Relaxed structures from a DFT study of As on Ga's site at the Ga core of the Lomer edge dislocation in GaP (F-43m)

They can include metastable forms and reference structures, such as a clean host or a free molecule. Learned potentials proposed many of the starting structures, and made any amorphous part.

The defect in the dipole's cell (AsGa279P280), relaxed in r2SCAN:
560
Lattice="19.1433 -19.3605 -1.9294 19.1434 19.3605 1.9258 0 0 15.4207" pbc="T T T"
Ga 19.156 -17.303 -0.002
P 17.355 -15.866 -0.001
P 21.166 -15.918 -0.002
Ga 19.643 -11.766 0
Ga 23.473 -11.798 0.004
Ga 15.9 -11.664 0
Ga 12.142 -11.499 0
P 21.579 -10.382 0.002
P 25.468 -10.442 0.009
P 14.072 -10.252 0
P 17.811 -10.329 0.001
P 10.206 -10.244 0
Ga 8.297 -6.398 0
Ga 12.12 -6.405 -0.001
Ga 15.877 -6.307 0.001
Ga 19.607 -6.231 0.001
Ga 23.459 -6.214 0
Ga 27.386 -6.141 -0.002
Ga 31.324 -6.143 -0.004
P 10.212 -5.145 0
P 6.463 -5.005 -0.003
P 13.96 -5.019 0.002
P 17.677 -4.854 0.005
P 21.483 -4.835 0.001
P 25.367 -4.78 -0.001
P 33.344 -4.782 -0.003
P 29.356 -4.668 -0.003
Ga 8.993 -1.124 -0.024
Ga 11.43 -1.148 -0.042
Ga 15.213 -0.858 0.01
Ga 5.306 -0.776 0.001
Ga 1.45 -0.716 0.002
Ga 19.009 -0.738 0.004
Ga 22.865 -0.68 -0.001
Ga 35.859 -0.675 -0.002
Ga 26.799 -0.582 -0.002
Ga 31.917 -0.58 -0.002
P 18.777 -18.649 1.926
Ga 21.386 -14.552 1.925
Ga 17.576 -14.505 1.926
P 23.395 -13.202 1.925
P 19.534 -13.136 1.926
P 15.831 -12.989 1.927
Ga 10.206 -8.953 1.927
Ga 14.064 -8.959 1.928
Ga 17.82 -8.992 1.929
Ga 21.596 -8.998 1.93
Ga 25.477 -9.023 1.933
P 8.275 -7.688 1.928
P 12.14 -7.693 1.928
P 15.945 -7.619 1.929
P 19.691 -7.592 1.931
P 23.528 -7.611 1.931
P 27.422 -7.577 1.926
Ga 10.218 -3.839 1.909
Ga 6.586 -3.687 1.919
Ga 13.839 -3.701 1.922
Ga 17.499 -3.503 1.936
Ga 21.308 -3.461 1.928
Ga 25.24 -3.382 1.926
Ga 33.476 -3.383 1.925
Ga 29.359 -3.236 1.925
P 8.46 -2.389 1.905
P 11.981 -2.38 1.906
P 15.537 -2.156 1.949
P 4.907 -2.121 1.925
P 19.314 -2.078 1.933
P 23.166 -2.041 1.928
P 35.549 -2.039 1.925
P 27.165 -1.934 1.926
P 31.55 -1.934 1.925
Ga 7.831 1.824 1.915
Ga 12.562 1.846 1.897
Ga 3.865 2.013 1.925
Ga 16.56 1.999 1.926
Ga 20.411 2.053 1.926
Ga 24.187 2.117 1.926
Ga 34.52 2.118 1.924
Ga 27.703 2.576 1.925
Ga 31.001 2.575 1.925
P 10.186 2.978 1.897
P 5.966 3.332 1.924
P 14.445 3.316 1.925
P 18.394 3.435 1.926
P 22.207 3.494 1.927
P 25.763 3.776 1.926
P 32.941 3.775 1.925
P 29.352 4.123 1.925
Ga 8.232 7.431 1.935
Ga 12.135 7.371 1.903
Ga 16.061 7.537 1.919
Ga 19.908 7.59 1.926
Ga 23.655 7.699 1.926
Ga 27.413 7.862 1.926
P 10.202 8.86 1.923
P 14.056 8.875 1.918
P 17.961 8.959 1.922
P 21.741 9.03 1.926
P 25.484 9.111 1.926
Ga 16.105 13.14 1.926
Ga 19.963 13.138 1.926
Ga 23.69 13.065 1.925
P 18.083 14.526 1.926
P 21.896 14.523 1.925
Ga 8.302 -6.387 3.849
P 10.213 -5.125 3.842
P 6.464 -5.001 3.848
P 12.996 0.52 3.835
Ga 10.199 4.431 3.84
P 12.163 5.948 3.849
P 8.239 5.961 3.849
Ga 14.07 10.312 3.849
Ga 19.161 -17.302 3.853
P 17.359 -15.867 3.853
P 21.173 -15.919 3.853
Ga 19.65 -11.769 3.854
Ga 23.488 -11.808 3.853
Ga 15.902 -11.664 3.855
Ga 12.142 -11.499 3.855
P 25.49 -10.464 3.853
P 21.59 -10.39 3.853
P 14.072 -10.252 3.855
P 17.815 -10.332 3.855
P 10.206 -10.243 3.855
Ga 12.114 -6.397 3.851
Ga 15.868 -6.3 3.853
Ga 19.6 -6.226 3.858
Ga 23.453 -6.208 3.854
Ga 27.387 -6.141 3.853
Ga 31.325 -6.144 3.853
P 13.952 -5.009 3.852
P 17.668 -4.848 3.862
P 21.476 -4.83 3.856
P 25.365 -4.78 3.854
P 33.344 -4.783 3.853
P 29.357 -4.669 3.853
Ga 8.991 -1.172 3.851
Ga 11.414 -1.172 3.852
Ga 5.312 -0.787 3.854
Ga 15.101 -0.789 3.853
Ga 1.458 -0.716 3.855
Ga 18.964 -0.72 3.854
Ga 22.846 -0.676 3.853
Ga 35.864 -0.674 3.852
Ga 26.792 -0.58 3.853
Ga 31.918 -0.58 3.852
P 7.41 0.52 3.853
P 3.505 0.667 3.855
P 16.911 0.66 3.856
P 20.786 0.709 3.854
P 24.668 0.784 3.854
P 34.04 0.784 3.852
P 28.232 1.295 3.853
P 30.472 1.293 3.853
Ga 6.139 4.712 3.852
Ga 14.264 4.707 3.854
Ga 18.171 4.805 3.854
Ga 21.984 4.856 3.854
Ga 25.663 5.098 3.853
Ga 33.039 5.097 3.853
Ga 29.351 5.37 3.853
P 16.156 6.147 3.852
P 20.022 6.221 3.854
P 23.727 6.373 3.854
P 27.42 6.579 3.853
P 31.281 6.578 3.853
Ga 10.21 10.305 3.851
Ga 17.958 10.352 3.851
Ga 21.739 10.371 3.853
Ga 25.493 10.405 3.854
P 16.022 11.731 3.852
P 23.614 11.747 3.852
P 12.141 11.779 3.853
P 19.864 11.765 3.852
Ga 18.265 15.901 3.855
Ga 22.087 15.88 3.854
P 20.262 17.292 3.855
P 18.777 -18.649 5.781
Ga 21.386 -14.552 5.781
Ga 17.576 -14.506 5.781
P 23.395 -13.202 5.78
P 19.534 -13.137 5.78
P 15.831 -12.99 5.781
Ga 14.06 -8.955 5.781
Ga 17.816 -8.99 5.78
Ga 21.596 -9 5.777
Ga 25.476 -9.024 5.773
Ga 10.205 -8.949 5.781
P 8.28 -7.676 5.782
P 12.136 -7.685 5.781
P 15.94 -7.615 5.781
P 19.691 -7.595 5.779
P 23.528 -7.612 5.775
P 27.421 -7.578 5.78
Ga 10.209 -3.861 5.782
Ga 6.577 -3.701 5.782
Ga 13.835 -3.705 5.782
Ga 17.472 -3.482 5.781
Ga 21.296 -3.455 5.781
Ga 25.235 -3.381 5.78
Ga 33.477 -3.383 5.78
Ga 29.357 -3.236 5.78
P 8.451 -2.412 5.782
P 11.967 -2.408 5.782
P 4.909 -2.124 5.782
P 15.502 -2.125 5.781
P 19.295 -2.068 5.781
P 23.156 -2.038 5.781
P 35.551 -2.038 5.779
P 27.161 -1.933 5.78
P 31.55 -1.934 5.78
Ga 7.843 1.832 5.782
Ga 12.552 1.837 5.781
Ga 3.874 2.013 5.783
Ga 16.539 2.011 5.781
Ga 20.401 2.057 5.781
Ga 24.183 2.118 5.781
Ga 34.523 2.119 5.779
Ga 27.702 2.576 5.78
Ga 31.001 2.575 5.78
P 10.2 2.977 5.782
P 5.976 3.332 5.782
P 14.432 3.322 5.782
P 18.384 3.437 5.781
P 22.201 3.493 5.781
P 25.761 3.775 5.78
P 32.942 3.773 5.78
P 29.352 4.122 5.78
Ga 8.264 7.398 5.782
Ga 12.143 7.394 5.781
Ga 16.067 7.544 5.781
Ga 19.909 7.59 5.781
Ga 23.656 7.7 5.782
Ga 27.414 7.862 5.781
P 10.206 8.863 5.782
P 14.064 8.884 5.782
P 17.966 8.963 5.781
P 21.742 9.03 5.781
P 25.486 9.113 5.783
Ga 16.104 13.136 5.782
Ga 19.962 13.135 5.781
Ga 23.692 13.066 5.777
P 18.082 14.524 5.782
P 21.895 14.521 5.781
Ga 19.156 -17.303 7.709
P 17.355 -15.867 7.708
P 21.166 -15.919 7.708
Ga 19.643 -11.767 7.705
Ga 23.474 -11.799 7.702
Ga 15.899 -11.663 7.707
Ga 12.141 -11.499 7.708
P 21.579 -10.384 7.703
P 25.468 -10.443 7.696
P 14.07 -10.251 7.707
P 17.809 -10.33 7.706
P 10.205 -10.242 7.708
Ga 8.303 -6.388 7.715
Ga 12.115 -6.397 7.711
Ga 15.868 -6.301 7.709
Ga 19.602 -6.228 7.703
Ga 23.456 -6.214 7.705
Ga 27.385 -6.141 7.707
Ga 31.324 -6.144 7.708
P 10.213 -5.125 7.722
P 6.465 -5.001 7.716
P 13.953 -5.01 7.711
P 17.669 -4.849 7.699
P 21.478 -4.833 7.704
P 25.364 -4.78 7.706
P 33.344 -4.782 7.707
P 29.355 -4.669 7.707
Ga 8.991 -1.172 7.713
Ga 11.414 -1.173 7.713
Ga 5.312 -0.787 7.71
Ga 15.101 -0.789 7.71
Ga 1.458 -0.716 7.71
Ga 18.964 -0.72 7.708
Ga 22.846 -0.676 7.708
Ga 35.864 -0.674 7.707
Ga 26.792 -0.58 7.708
Ga 31.918 -0.58 7.707
P 7.41 0.52 7.711
P 12.995 0.52 7.728
P 3.505 0.667 7.71
P 16.911 0.66 7.706
P 20.786 0.709 7.707
P 24.668 0.784 7.708
P 34.04 0.784 7.706
P 28.232 1.295 7.707
P 30.472 1.293 7.707
Ga 10.199 4.431 7.724
Ga 6.139 4.712 7.712
Ga 14.264 4.707 7.709
Ga 18.171 4.805 7.709
Ga 21.984 4.855 7.708
Ga 25.663 5.098 7.708
Ga 33.039 5.096 7.707
Ga 29.35 5.37 7.708
P 12.163 5.948 7.714
P 8.239 5.961 7.714
P 16.156 6.147 7.711
P 20.022 6.221 7.709
P 23.727 6.372 7.708
P 27.42 6.578 7.708
P 31.281 6.577 7.707
Ga 10.21 10.304 7.713
Ga 14.07 10.311 7.714
Ga 17.958 10.351 7.712
Ga 21.742 10.373 7.708
Ga 25.499 10.413 7.708
P 16.023 11.731 7.711
P 12.141 11.779 7.71
P 19.865 11.765 7.71
P 23.617 11.751 7.708
Ga 18.266 15.902 7.709
Ga 22.087 15.878 7.708
P 20.264 17.293 7.708
P 18.766 -18.651 9.635
Ga 17.565 -14.505 9.635
Ga 21.364 -14.549 9.635
P 23.363 -13.186 9.628
P 19.518 -13.131 9.633
P 15.824 -12.987 9.635
Ga 10.206 -8.953 9.637
Ga 14.064 -8.96 9.635
Ga 17.819 -8.993 9.634
Ga 21.595 -9 9.633
Ga 25.476 -9.026 9.633
P 8.275 -7.689 9.636
P 12.139 -7.693 9.635
P 15.944 -7.62 9.634
P 19.691 -7.593 9.632
P 23.528 -7.613 9.633
P 27.419 -7.576 9.635
Ga 6.586 -3.688 9.646
Ga 13.839 -3.702 9.641
Ga 17.499 -3.504 9.626
Ga 21.309 -3.463 9.632
Ga 25.239 -3.383 9.634
Ga 33.476 -3.382 9.635
Ga 29.358 -3.236 9.634
P 15.537 -2.156 9.614
P 4.908 -2.121 9.64
P 19.314 -2.08 9.628
P 23.166 -2.041 9.633
P 35.549 -2.039 9.634
P 27.165 -1.934 9.634
P 31.549 -1.934 9.634
Ga 7.831 1.824 9.65
Ga 3.866 2.012 9.64
Ga 16.56 1.999 9.635
Ga 20.411 2.053 9.636
Ga 24.187 2.117 9.636
Ga 34.52 2.118 9.634
Ga 27.703 2.575 9.635
Ga 31.001 2.575 9.635
P 5.966 3.332 9.64
P 14.445 3.316 9.638
P 18.394 3.435 9.636
P 22.207 3.493 9.636
P 25.763 3.775 9.635
P 32.941 3.774 9.634
P 29.352 4.122 9.635
Ga 8.231 7.431 9.628
Ga 16.061 7.537 9.644
Ga 19.909 7.591 9.636
Ga 23.656 7.701 9.634
Ga 27.413 7.863 9.634
P 10.202 8.859 9.641
P 14.056 8.875 9.645
P 17.962 8.958 9.641
P 21.742 9.031 9.635
P 25.485 9.113 9.633
Ga 16.105 13.139 9.637
Ga 19.963 13.136 9.636
Ga 23.693 13.066 9.639
P 18.083 14.526 9.636
P 21.896 14.521 9.636
Ga 10.219 -3.84 9.654
P 8.461 -2.389 9.659
P 11.982 -2.38 9.658
Ga 12.562 1.846 9.666
P 10.186 2.978 9.667
Ga 12.135 7.371 9.66
P 16.979 0.636 11.549
P 8.174 6.01 11.543
Ga 19.125 -17.303 11.564
P 17.333 -15.864 11.563
P 21.108 -15.91 11.563
Ga 19.642 -11.768 11.563
Ga 23.472 -11.802 11.563
Ga 15.9 -11.664 11.564
Ga 12.142 -11.499 11.564
P 21.578 -10.384 11.563
P 25.47 -10.449 11.563
P 14.071 -10.252 11.564
P 17.81 -10.33 11.563
P 10.206 -10.244 11.564
Ga 8.297 -6.398 11.564
Ga 12.12 -6.405 11.564
Ga 15.877 -6.307 11.562
Ga 19.607 -6.231 11.561
Ga 23.458 -6.214 11.562
Ga 27.385 -6.14 11.562
Ga 31.324 -6.143 11.562
P 10.212 -5.145 11.564
P 6.463 -5.005 11.567
P 13.96 -5.019 11.561
P 17.677 -4.854 11.557
P 21.482 -4.835 11.561
P 25.366 -4.78 11.562
P 33.344 -4.782 11.562
P 29.355 -4.668 11.562
Ga 8.993 -1.125 11.588
Ga 11.43 -1.148 11.606
Ga 15.213 -0.857 11.554
Ga 5.306 -0.776 11.564
Ga 1.45 -0.716 11.564
Ga 19.009 -0.739 11.558
Ga 22.865 -0.68 11.562
Ga 35.859 -0.675 11.561
Ga 26.799 -0.582 11.562
Ga 31.917 -0.58 11.562
P 13.154 0.45 11.579
P 7.376 0.539 11.589
P 3.485 0.665 11.565
P 20.817 0.703 11.56
P 24.681 0.782 11.562
P 34.035 0.783 11.561
P 28.235 1.294 11.562
P 30.474 1.294 11.562
Ga 10.051 4.439 11.614
Ga 6.094 4.726 11.564
Ga 14.258 4.682 11.567
Ga 18.182 4.799 11.564
Ga 21.989 4.855 11.563
Ga 25.664 5.098 11.562
Ga 33.034 5.097 11.562
Ga 29.349 5.371 11.562
P 12.127 5.904 11.589
P 16.151 6.131 11.576
P 20.026 6.223 11.562
P 23.729 6.375 11.561
P 27.42 6.58 11.562
P 31.279 6.58 11.561
Ga 10.204 10.306 11.566
Ga 14.07 10.315 11.567
Ga 17.959 10.355 11.565
Ga 21.739 10.371 11.564
Ga 25.493 10.405 11.562
P 16.023 11.734 11.565
P 23.614 11.746 11.565
P 12.139 11.779 11.565
P 19.865 11.767 11.564
Ga 18.266 15.902 11.563
Ga 22.088 15.88 11.563
P 20.262 17.292 11.563
P 18.766 -18.651 13.493
Ga 17.565 -14.505 13.491
Ga 21.364 -14.549 13.492
P 23.363 -13.186 13.498
P 19.519 -13.131 13.493
P 15.824 -12.987 13.493
Ga 10.206 -8.953 13.492
Ga 14.065 -8.96 13.492
Ga 17.82 -8.992 13.492
Ga 21.596 -9 13.492
Ga 25.476 -9.026 13.493
P 8.275 -7.688 13.493
P 12.141 -7.694 13.492
P 15.945 -7.619 13.492
P 19.692 -7.593 13.492
P 23.528 -7.613 13.492
P 27.419 -7.576 13.49
Ga 10.209 -3.87 13.492
Ga 6.581 -3.689 13.492
Ga 13.855 -3.72 13.492
Ga 17.513 -3.514 13.491
Ga 21.316 -3.465 13.491
Ga 25.243 -3.383 13.491
Ga 33.476 -3.382 13.49
Ga 29.359 -3.235 13.49
P 8.465 -2.405 13.492
P 11.979 -2.432 13.492
P 15.553 -2.173 13.492
P 4.908 -2.119 13.493
P 19.323 -2.083 13.491
P 23.171 -2.042 13.491
P 35.549 -2.038 13.49
P 27.167 -1.935 13.491
P 31.549 -1.934 13.49
As 12.784 1.796 13.493
Ga 3.79 2.023 13.493
Ga 7.691 1.951 13.492
Ga 16.698 1.956 13.491
Ga 20.456 2.047 13.491
Ga 24.204 2.115 13.491
Ga 34.508 2.118 13.489
Ga 27.709 2.575 13.49
Ga 30.999 2.575 13.49
P 9.809 3.044 13.492
P 14.644 3.254 13.491
P 5.815 3.364 13.493
P 18.466 3.441 13.492
P 22.234 3.497 13.491
P 25.772 3.778 13.49
P 32.934 3.776 13.49
P 29.353 4.125 13.49
Ga 8.234 7.418 13.492
Ga 12.136 7.379 13.492
Ga 16.063 7.545 13.492
Ga 19.908 7.589 13.491
Ga 23.655 7.698 13.491
Ga 27.413 7.862 13.491
P 10.199 8.859 13.492
P 14.057 8.88 13.492
P 17.964 8.962 13.492
P 21.741 9.029 13.491
P 25.484 9.111 13.491
Ga 16.105 13.141 13.492
Ga 19.963 13.138 13.492
Ga 23.69 13.065 13.492
P 18.083 14.527 13.492
P 21.896 14.523 13.492
P 13.155 0.449 15.405
P 7.376 0.539 15.396
P 16.979 0.636 15.433
P 3.485 0.665 15.421
P 20.817 0.704 15.422
P 24.681 0.783 15.42
P 34.035 0.783 15.418
P 28.235 1.295 15.418
P 30.474 1.294 15.418
Ga 10.052 4.438 15.369
Ga 6.094 4.727 15.421
Ga 14.258 4.682 15.416
Ga 18.181 4.799 15.419
Ga 21.988 4.854 15.419
Ga 25.664 5.098 15.419
Ga 33.034 5.097 15.418
Ga 29.349 5.371 15.418
P 12.127 5.904 15.394
P 8.174 6.01 15.441
P 16.151 6.131 15.408
P 20.026 6.222 15.42
P 23.729 6.374 15.419
P 27.42 6.579 15.419
P 31.279 6.579 15.418
Ga 10.205 10.306 15.418
Ga 14.07 10.316 15.417
Ga 17.959 10.355 15.419
Ga 21.738 10.371 15.419
Ga 25.494 10.405 15.419
P 16.023 11.734 15.419
P 23.614 11.746 15.418
P 12.139 11.779 15.419
P 19.865 11.767 15.419
Ga 18.266 15.903 15.419
Ga 22.088 15.883 15.419
P 20.261 17.293 15.419
